1. cubic Y2O3, calcium–nitrogen defect pair (Ca_Y–N_O), charge +2, spin 1, on the Y site with 6 O at a mean 2.28 Å, about C1 symmetry, nucleus: Y with 6 O at 2.16 to 2.63 Å, 3.4 Å from the atom with the most spin: r2SCAN on HSE06 geometries (remark: the isotropic part lacks core polarization) isotropic part of the ⁸⁹Y hyperfine tensor -2.78 MHz, axial component b of the ⁸⁹Y hyperfine tensor (where A∥ = a + 2b) -0.66 MHz